crystal	system	theory	remark	result
amorphous In-Ga-Zn-O (In:Ga:Zn = 1:1:2)	O atom (neighbours Zn at 1.97 Å (which has 4 O), Zn at 1.97 Å (4 O), Ga at 2.00 Å (5 O), Zn at 2.08 Å (4 O); 2.56 Å from the defect) at an O vacancy (charge +2; the missing O was bonded to 4 Zn; nearest metals Zn at 1.9 Å, Zn at 2.2 Å, Zn at 2.4 Å, Zn at 2.7 Å and Zn at 2.9 Å)	DFT-r2SCAN	such values missed their lab check; a learned potential made the glass	quadrupole coupling C_Q of ¹⁷O 3.42 MHz; field-gradient asymmetry η 0.36
amorphous In-Ga-Zn-O (In:Ga:Zn = 2:1:3)	O atom (bonded to 3 In and 1 Zn; 3.13 Å from the defect) at interstitial H (charge +1; as a hydroxyl; nearest metals Zn at 2.3 Å, Zn at 2.5 Å, Zn at 2.5 Å, Zn at 2.6 Å and Ga at 2.8 Å)	DFT-r2SCAN	such values missed their lab check; a learned potential made the glass	quadrupole coupling C_Q of ¹⁷O 3.71 MHz; field-gradient asymmetry η 0.63
amorphous In-Ga-Zn-O (In:Ga:Zn = 2:3:1)	O atom (neighbours Ga at 1.79 Å (which has 4 O), In at 2.11 Å (5 O), In at 2.14 Å (6 O); 3.22 Å from the defect) at an O vacancy with one H 2.5 Å away (charge -1; as H on metal; the missing O was bonded to 2 Ga and 1 Zn; the metals nearest to the vacant site are Ga at 1.4 Å, Zn at 1.6 Å, Ga at 2.9 Å, Ga at 3.4 Å and Zn at 3.4 Å)	DFT-r2SCAN	such values missed their lab check; a learned potential made the glass; metals trap two of the electrons, and in HSE06 such forms are almost never as stable as charge +1	quadrupole coupling C_Q of ¹⁷O 4.77 MHz; field-gradient asymmetry η 0.78
amorphous In-Ga oxide (In:Ga = 1:1)	O atom (bonded to 3 Ga at 1.88 to 1.97 Å), defect-free, quenched sample 8	r2SCAN with semicore states	such values missed their lab check; a learned potential made the glass	quadrupole coupling C_Q of ¹⁷O 5.30 MHz
In-Ga-O in the amorphous phase (In:Ga at. ratio 3:1)	O atom (bonded to 4 In; 4.00 Å from the defect) at an O vacancy (charge +2; the missing O was bonded to 3 In and 1 Ga; nearest metals In at 1.9 Å, In at 2.2 Å, Ga at 2.4 Å, In at 2.6 Å and In at 3.3 Å)	LAK on r2SCAN geometries	such values missed their lab check; a learned potential made the glass; the sign means little, as η is near 1	quadrupole coupling C_Q of ¹⁷O -2.25 MHz
amorphous In-Ga-Zn oxide (In:Ga:Zn = 3:2:1)	O atom (bonded to 1 In, 2 Ga and 1 Zn at 1.91 to 2.30 Å), defect-free, quenched sample 5	r2SCAN with semicore states	such values missed their lab check; a learned potential made the glass; the sign means little, as η is near 1	quadrupole coupling C_Q of ¹⁷O -3.61 MHz
In-Ga-O in the amorphous phase (In:Ga at. ratio 2:1)	O atom (bonded to 2 In and 1 Ga; 2.92 Å from the defect) at an O vacancy (charge 0; the missing O was bonded to 2 In and 2 Ga; nearest metals Ga at 1.6 Å, Ga at 1.7 Å, In at 2.6 Å, In at 2.8 Å and Ga at 3.4 Å)	HSE06 on r2SCAN geometries	such values missed their lab check; a learned potential made the glass; includes a lasting rearrangement of the glass	quadrupole coupling C_Q of ¹⁷O 5.50 MHz
In-Zn-O in the amorphous phase (In:Zn at. ratio 2:1)	O atom (bonded to 3 In and 1 Zn; 3.28 Å from the defect) at interstitial H (charge +1; as a hydroxyl; nearest metals Zn at 2.4 Å, In at 2.6 Å, In at 2.7 Å, In at 2.7 Å and Zn at 3.0 Å)	LAK on r2SCAN geometries	such values missed their lab check; a learned potential made the glass; includes a lasting rearrangement of the glass	quadrupole coupling C_Q of ¹⁷O 2.52 MHz
amorphous In-Ga-Zn-O (In:Ga:Zn = 1:4:1)	O atom (bonded to 1 In, 2 Ga and 1 Zn at 1.89 to 2.27 Å), pristine, quenched model 5	LAK on r2SCAN geometries	such values missed their lab check; a learned potential made the glass	quadrupole coupling C_Q of ¹⁷O -1.71 MHz
amorphous In-Ga-Zn-O (In:Ga:Zn = 1:2:1)	O atom (bonded to 2 Ga and 1 Zn; 2.73 Å from the defect) at an O vacancy holding one H (charge +1; as H on metal; the missing O was bonded to 2 Ga and 1 Zn; nearest metals Ga at 1.7 Å, Zn at 2.2 Å, Ga at 2.9 Å, Ga at 3.0 Å and Zn at 3.3 Å)	HSE06 on r2SCAN geometries	such values missed their lab check; a learned potential made the glass; includes a lasting rearrangement of the glass	quadrupole coupling C_Q of ¹⁷O -5.28 MHz
amorphous In-Ga-Zn oxide (In:Ga:Zn = 5:1:3)	O atom (bonded to 1 In and 3 Zn; to 2 In and 2 Zn without the defect; 2.72 Å from the defect) at interstitial H (charge -1; as H on metal; nearest metals In at 1.8 Å, In at 1.9 Å, Zn at 2.8 Å, Ga at 2.9 Å and Zn at 3.2 Å)	DFT-r2SCAN	such values missed their lab check; a learned potential made the glass; usually not the lowest form at this charge	quadrupole coupling C_Q of ¹⁷O 2.39 MHz; field-gradient asymmetry η 0.58
amorphous In-Ga-Zn-O (In:Ga:Zn = 10:1:1)	O atom (bonded to 3 In and 1 Ga; 3.78 Å from the defect) at interstitial H (charge -1; as a hydroxyl; nearest metals Zn at 2.5 Å, In at 2.6 Å, In at 2.8 Å, In at 2.9 Å and In at 3.3 Å)	LAK on r2SCAN geometries	such values missed their lab check; a learned potential made the glass; it may ionize in a larger cell; metals trap two of the electrons, and in HSE06 such forms are almost never as stable as charge +1	quadrupole coupling C_Q of ¹⁷O -3.26 MHz
Ga-Zn-O in the amorphous phase (Ga:Zn at. ratio 1:1)	O atom (bonded to 2 Ga and 1 Zn; 1.95 Å from the defect) at interstitial H (charge -1; as a hydroxyl; nearest metals Zn at 2.5 Å, Ga at 2.6 Å, Ga at 2.6 Å, Zn at 2.7 Å and Zn at 2.9 Å)	LAK on r2SCAN geometries	such values missed their lab check; a learned potential made the glass; metals trap two of the electrons; the sign means little, as η is near 1	quadrupole coupling C_Q of ¹⁷O 4.37 MHz
In-Ga-O in the amorphous phase (In:Ga at. ratio 1:2)	O atom (bonded to 3 In and 1 Ga at 1.90 to 2.28 Å), pristine, quenched model 7	LAK on r2SCAN geometries	such values missed their lab check; a learned potential made the glass	quadrupole coupling C_Q of ¹⁷O 1.97 MHz
amorphous In-Ga-Zn-O (In:Ga:Zn = 2:1:2)	O atom (bonded to 1 In and 3 Zn at 1.95 to 2.23 Å), pristine, quenched model 5	LAK on r2SCAN geometries	such values missed their lab check; a learned potential made the glass	quadrupole coupling C_Q of ¹⁷O 2.62 MHz
amorphous In-Ga-Zn-O (In:Ga:Zn = 2:1:1)	O atom (bonded to 4 In; 3.52 Å from the defect) at an O vacancy holding one H (charge +1; as H on metal; the missing O was bonded to 1 In and 2 Ga; nearest metals Ga at 1.7 Å, Ga at 2.2 Å, In at 2.3 Å, In at 3.0 Å and Zn at 3.4 Å)	LAK on r2SCAN geometries	such values missed their lab check; a learned potential made the glass	quadrupole coupling C_Q of ¹⁷O 2.01 MHz
amorphous Ga-Zn oxide (Ga:Zn = 1:2)	O atom (bonded to 4 Zn at 1.94 to 2.04 Å), defect-free, quenched sample 5	LAK on r2SCAN geometries	such values missed their lab check; a learned potential made the glass	quadrupole coupling C_Q of ¹⁷O 4.34 MHz
Ga-Zn-O in the amorphous phase (Ga:Zn at. ratio 2:1)	O atom (bonded to 1 Ga and 2 Zn; 3.98 Å from the defect) at an O vacancy holding two H (charge +2; as one H on metal and a hydroxyl; the missing O was bonded to 2 Ga and 2 Zn; nearest metals Ga at 1.9 Å, Zn at 1.9 Å, Ga at 2.4 Å, Zn at 2.5 Å and Zn at 3.3 Å)	LAK on r2SCAN geometries	such values missed their lab check; a learned potential made the glass	quadrupole coupling C_Q of ¹⁷O -3.09 MHz
a-InGaZnO4 obtained at a quenching rate of 3 K ps⁻¹	O atom (bonded to 1 In, 1 Ga and 2 Zn; 3.27 Å from the defect) at an O vacancy (charge +2; the missing O was bonded to 1 Ga and 2 Zn; nearest metals Zn at 2.1 Å, Ga at 2.1 Å, Zn at 2.9 Å, In at 2.9 Å and Ga at 3.1 Å)	HSE06 on r2SCAN geometries	such values missed their lab check; a learned potential made the glass; includes a lasting rearrangement of the glass	quadrupole coupling C_Q of ¹⁷O 3.43 MHz
amorphous In-Ga-Zn oxide (In:Ga:Zn = 5:1:6)	O atom (bonded to 2 In, 1 Ga and 1 Zn; 2.31 Å from the defect) at interstitial H (charge -1; as a hydroxyl; nearest metals Zn at 2.4 Å, Zn at 2.4 Å, In at 2.6 Å, In at 2.7 Å and Ga at 3.1 Å)	DFT-r2SCAN	such values missed their lab check; a learned potential made the glass; it may ionize in a larger cell; metals trap two of the electrons, and in HSE06 such forms are almost never as stable as charge +1	quadrupole coupling C_Q of ¹⁷O -2.43 MHz; field-gradient asymmetry η 0.79
In-Zn-O in the amorphous phase (In:Zn at. ratio 1:1)	O atom (bonded to 1 In and 3 Zn at 1.93 to 2.29 Å), pristine, quenched model 5	LAK on r2SCAN geometries	such values missed their lab check; a learned potential made the glass	quadrupole coupling C_Q of ¹⁷O -2.51 MHz
amorphous In-Ga oxide (In:Ga = 1:5)	O atom (bonded to 1 In and 2 Ga at 1.84 to 2.04 Å), defect-free, quenched sample 3	r2SCAN with semicore states	such values missed their lab check; a learned potential made the glass	quadrupole coupling C_Q of ¹⁷O 5.15 MHz
amorphous In-Zn oxide (In:Zn = 1:3)	O atom (bonded to 4 Zn; 3.97 Å from the defect) at interstitial H (charge +1; as a hydroxyl; nearest metals Zn at 2.3 Å, Zn at 2.4 Å, Zn at 2.5 Å, Zn at 2.8 Å and In at 3.3 Å)	DFT-r2SCAN	such values missed their lab check; a learned potential made the glass; includes a lasting rearrangement of the glass	quadrupole coupling C_Q of ¹⁷O 2.51 MHz; field-gradient asymmetry η 0.37
In-Zn-O in the amorphous phase (In:Zn at. ratio 1:2)	O atom (bonded to 1 In and 3 Zn; 3.84 Å from the defect) at an O vacancy (charge +2; the missing O was bonded to 1 In and 3 Zn; nearest metals Zn at 2.3 Å, In at 2.4 Å, Zn at 2.8 Å, Zn at 2.9 Å and Zn at 3.0 Å)	LAK on r2SCAN geometries	such values missed their lab check; a learned potential made the glass; the sign means little, as η is near 1	quadrupole coupling C_Q of ¹⁷O 1.31 MHz
Ga-Zn-O in the amorphous phase (Ga:Zn at. ratio 1:5)	O atom (bonded to 1 Ga and 3 Zn at 1.89 to 2.06 Å), pristine, quenched model 7	LAK on r2SCAN geometries	such values missed their lab check; a learned potential made the glass; the sign means little, as η is near 1	quadrupole coupling C_Q of ¹⁷O 2.34 MHz
am-Ga2O3	O atom (bonded to 3 Ga at 1.80 to 1.99 Å), pristine, quenched model 7	LAK on r2SCAN geometries	such values missed their lab check; a learned potential made the glass	quadrupole coupling C_Q of ¹⁷O 3.57 MHz
am-In2O3	O atom (bonded to 3 In; 2.85 Å from the defect) at interstitial H (charge -1; as a hydroxyl; nearest metals In at 2.5 Å, In at 2.6 Å, In at 2.6 Å, In at 2.7 Å and In at 3.0 Å)	DFT-r2SCAN	such values missed their lab check; a learned potential made the glass; it may ionize in a larger cell; metals trap two of the electrons, and in HSE06 such forms are almost never as stable as charge +1; includes a lasting rearrangement of the glass; the sign means little, as η is near 1	quadrupole coupling C_Q of ¹⁷O 3.95 MHz; field-gradient asymmetry η 0.97
amorphous In-Ga-Zn oxide (In:Ga:Zn = 3:1:2)	O atom (bonded to 1 In, 1 Ga and 1 Zn; 3.48 Å from the defect) at an O vacancy holding one H (charge -1; as H on metal; the missing O was bonded to 3 In; nearest metals In at 1.9 Å, In at 2.2 Å, In at 2.2 Å, Zn at 3.5 Å and Zn at 3.5 Å)	LAK on r2SCAN geometries	such values missed their lab check; a learned potential made the glass; it may ionize in a larger cell; metals trap two of the electrons, and in HSE06 such forms are almost never as stable as charge +1; includes a lasting rearrangement of the glass	quadrupole coupling C_Q of ¹⁷O 4.94 MHz
amorphous In-Ga-Zn-O (In:Ga:Zn = 4:1:1)	O atom (bonded to 2 In and 1 Ga; 2.97 Å from the defect) at interstitial H (charge +1; as a hydroxyl; nearest metals In at 2.7 Å, Zn at 2.7 Å, Zn at 2.8 Å, In at 2.8 Å and In at 2.9 Å)	LAK on r2SCAN geometries	such values missed their lab check; a learned potential made the glass	quadrupole coupling C_Q of ¹⁷O 4.57 MHz
Ga-Zn-O in the amorphous phase (Ga:Zn at. ratio 5:1)	O atom (bonded to 2 Ga at 1.83 to 1.84 Å), pristine, quenched model 3	r2SCAN with semicore states	such values missed their lab check; a learned potential made the glass	quadrupole coupling C_Q of ¹⁷O 4.35 MHz